Computed values

- wurtzite ZnTe (P63mc), (10-10) surface, 7.4 Å film: DFT (PBEsol) mean NN distance 2.565 Å, slab thickness between the outermost nuclei 5.457 Å, min. internuclear distance 2.525 Å
- monoclinic lithium vanadium arsenide (Li7VAs4) (No. 15), Te incorporated on the As sublattice (Te(As)) (site 2 of 2), 1 out of 8: DFT (PBEsol) total magnetic moment per cell 1 μB, largest atomic spin magnetic moment 0.962 μB